DFT results

HfWTi$_2$O$_8$ (#6) by vdW-DF-C09 => calculated bandgap energy 0.00 eV
Hf$_2$Ta$_3$V$_2$C$_7$ (#160), +2.4% biaxial strain in (0001), no Poisson relaxation by PBEsol => density of states within about 0.4 eV of the Fermi energy 0.356 states/eV per atom, E$_{strain}$ 25.88 meV/atom, average in-plane stress (tensile positive) 15.66 GPa